Computed values

A surface Cu atom (bonded to 9 Cu, and to Sb of the adsorbate; level with the adsorbate-free surface's top heavy atom) beside intact adsorbed SbCl3 on clean Cu(111) (coverage 1.14 per nm²) was studied in r2SCAN ΔSCF on r2SCAN+rVV10 geometries (remark: its lab check passed, but had no case like this; at best metastable, as a reacted form is lower), where its Fermi-referenced Cu 2p3/2 XPS binding energy calibrated to a single measured peak equals 933.11 eV, its binding energy offset of the copper 2p3/2 photoemission peak from the substrate's own peak equals 0.31 eV, its initial-state term of ΔE$_{B}$(Cu 2p3/2) relative to the substrate line equals 0.35 eV and its final-state relaxation term in BE(Cu 2p3/2) − BE(substrate Cu 2p3/2) equals -0.04 eV.